Simulation summary

compound	space group	case	functional	result
TbCu3FeTi3O12	R-3	temperature: 300	DFT-HSE06	fractional four-phonon scattering rate Γ4/Γ_tot of heat-carrying phonons at 300 K from the HSE06 Boltzmann transport equation (BTE) 15.8 %; phonon mean-free-path at a normalised accumulated thermal conductivity of 0.5 at 300 K (Peierls–Boltzmann equation, HSE06) 3.9 nm
cubic CoGa₂O₄	Fd3̄m	temperature: 300	DFT-HSE06	fractional four-phonon scattering rate Γ4/Γ_tot of heat-carrying phonons at 300 K from the HSE06 Boltzmann transport equation (BTE) 4.4 %; phonon mean-free-path at a normalised accumulated thermal conductivity of 0.5 at 300 K (Peierls–Boltzmann equation, HSE06) 185.7 nm
LiVS2	P63/mmc	temperature: 300	DFT-HSE06	fractional four-phonon scattering rate Γ4/Γ_tot of heat-carrying phonons at 300 K from the HSE06 Boltzmann transport equation (BTE) 12.3 %; phonon mean-free-path at a normalised accumulated thermal conductivity of 0.5 at 300 K (Peierls–Boltzmann equation, HSE06) 17.3 nm
cubic CoS	F4̄3m	temperature: 300	DFT-HSE06	fractional four-phonon scattering rate Γ4/Γ_tot of heat-carrying phonons at 300 K from the HSE06 Boltzmann transport equation (BTE) 24.0 %; phonon mean-free-path at a normalised accumulated thermal conductivity of 0.5 at 300 K (Peierls–Boltzmann equation, HSE06) 625.7 nm
monoclinic SrThV₂O₈	P2₁/c	temperature: 300	DFT-HSE06	fractional four-phonon scattering rate Γ4/Γ_tot of heat-carrying phonons at 300 K from the HSE06 Boltzmann transport equation (BTE) 4.0 %; phonon mean-free-path at a normalised accumulated thermal conductivity of 0.5 at 300 K (Peierls–Boltzmann equation, HSE06) 26.7 nm
murdochite-type Mg₆MnO₈	-	temperature: 300	DFT-HSE06	fractional four-phonon scattering rate Γ4/Γ_tot of heat-carrying phonons at 300 K from the HSE06 Boltzmann transport equation (BTE) 3.7 %; phonon mean-free-path at a normalised accumulated thermal conductivity of 0.5 at 300 K (Peierls–Boltzmann equation, HSE06) 41.6 nm; increase in lattice thermal conductivity on isotopic purification at 300 K (HSE06) 3.3 %
rhombohedral NiGeO₃	R3̄	temperature: 300	DFT-HSE06	fractional four-phonon scattering rate Γ4/Γ_tot of heat-carrying phonons at 300 K from the HSE06 Boltzmann transport equation (BTE) 3.1 %; phonon mean-free-path at a normalised accumulated thermal conductivity of 0.5 at 300 K (Peierls–Boltzmann equation, HSE06) 65.6 nm; increase in lattice thermal conductivity on isotopic purification at 300 K (HSE06) 2.2 %
GaCrVO4F	C2/m	temperature: 300	DFT-HSE06	fractional four-phonon scattering rate Γ4/Γ_tot of heat-carrying phonons at 300 K from the HSE06 Boltzmann transport equation (BTE) 3.6 %; phonon mean-free-path at a normalised accumulated thermal conductivity of 0.5 at 300 K (Peierls–Boltzmann equation, HSE06) 63.4 nm
tetragonal ZnMn₂WN₄	I4̄2m	temperature: 300	DFT-HSE06	fractional four-phonon scattering rate Γ4/Γ_tot of heat-carrying phonons at 300 K from the HSE06 Boltzmann transport equation (BTE) 7.7 %; phonon mean-free-path at a normalised accumulated thermal conductivity of 0.5 at 300 K (Peierls–Boltzmann equation, HSE06) 122.9 nm
trigonal BaMgMn₂O₆	P3̄1m	temperature: 300	DFT-HSE06	fractional four-phonon scattering rate Γ4/Γ_tot of heat-carrying phonons at 300 K from the HSE06 Boltzmann transport equation (BTE) 9.1 %; phonon mean-free-path at a normalised accumulated thermal conductivity of 0.5 at 300 K (Peierls–Boltzmann equation, HSE06) 17.5 nm
CuPd3O4	Pmna	temperature: 300	DFT-HSE06	fractional four-phonon scattering rate Γ4/Γ_tot of heat-carrying phonons at 300 K from the HSE06 Boltzmann transport equation (BTE) 6.4 %; phonon mean-free-path at a normalised accumulated thermal conductivity of 0.5 at 300 K (Peierls–Boltzmann equation, HSE06) 215.2 nm; increase in lattice thermal conductivity on isotopic purification at 300 K (HSE06) 10.1 %
cubic MnCl₂	Fd3̄m	temperature: 300	DFT-HSE06	fractional four-phonon scattering rate Γ4/Γ_tot of heat-carrying phonons at 300 K from the HSE06 Boltzmann transport equation (BTE) 9.0 %; phonon mean-free-path at a normalised accumulated thermal conductivity of 0.5 at 300 K (Peierls–Boltzmann equation, HSE06) 27.3 nm